{"compound": "CaIO6Tl", "space_group": "P-31c", "method": "r2SCAN", "minimum I–O interatomic distance [Å]": 1.89, "minimum Tl–O interatomic distance [Å]": 2.25, "minimum Ca–O interatomic distance [Å]": 2.40}
{"compound": "C15H14N2O5W", "space_group": "P21", "method": "r2SCAN+rVV10", "minimum H–C interatomic distance [Å]": 1.08, "minimum C–O interatomic distance [Å]": 1.15, "minimum N–C interatomic distance [Å]": 1.34, "dNN(C–C) [Å]": 1.38, "minimum W–C interatomic distance [Å]": 1.97}
{"compound": "C12H8MnN6O5", "space_group": "P-1", "method": "r2SCAN+rVV10", "minimum O–H interatomic distance [Å]": 0.97, "minimum C–H interatomic distance [Å]": 1.08, "minimum C–O interatomic distance [Å]": 1.23, "minimum C–N interatomic distance [Å]": 1.31, "dNN(C–C) [Å]": 1.38, "minimum Mn–O interatomic distance [Å]": 2.09}
{"compound": "Ta2Rh9Cu", "space_group": "P4/mmm", "method": "r2SCAN", "minimum Ta–Rh interatomic distance [Å]": 2.68, "minimum Rh–Cu interatomic distance [Å]": 2.69, "dNN(Rh–Rh) [Å]": 2.69}